Calculated properties

We ran r2SCAN+rVV10 with independent particles and r2SCAN+rVV10's gap, where absorption reaches 1 per μm on alpha-GeTe (remark: by direct transitions alone, 0.24 eV above the indirect gap) and found that its photon energy at which absorption reaches 1 per μm is 0.75 eV.
We ran an independent-particle absorption spectrum (r2SCAN, shifted to HSE06's gap) on BaCuSbTe3 (Pmn2_1) (remark: 0.48 eV above the gap) and found that its photon energy at which absorption reaches 1 per μm is 1.55 eV.
When RbKWO4 (C2/m) (gap: HSE06, wavelength: 589, thickness: 500) is calculated with r2SCAN with independent particles and HSE06's gap, where absorption reaches 1 per μm (remark: by direct transitions alone, 0.48 eV above the indirect gap), the photon energy at which absorption reaches 1 per μm is 6.68 eV.
When CsLuCdTe2Se (Cmcm) is calculated with r2SCAN+rVV10 with independent particles and r2SCAN+rVV10's gap, where absorption reaches 1 per μm, the photon energy at which absorption reaches 1 per μm is 2.10 eV.
When HfTi2S6 (C2/m) is calculated with an independent-particle absorption spectrum (r2SCAN+D4, shifted to HSE06's gap) (remark: by direct transitions alone, 0.31 eV above the indirect gap), the photon energy at which absorption reaches 1 per μm is 1.33 eV.
When KICl2 (R-3m) (gap: HSE06, wavelength: 589, thickness: 500) is calculated with PBE with independent particles and HSE06's gap, where absorption reaches 1 per μm, the photon energy at which absorption reaches 1 per μm is 3.56 eV.
We ran r2SCAN+rVV10 with independent particles and HSE06's gap, where absorption reaches 1 per μm on RbK2Se3 (Amm2) (remark: by direct transitions alone, 2.22 eV above the indirect gap) and found that its photon energy at which absorption reaches 1 per μm is 4.00 eV.
We ran r2SCAN with independent particles and HSE06's gap, where absorption reaches 1 per μm on Li4BaSn4Te7 (P-3m1) (gap: HSE06, wavelength: 589, thickness: 30) and found that its photon energy at which absorption reaches 1 per μm is 1.44 eV.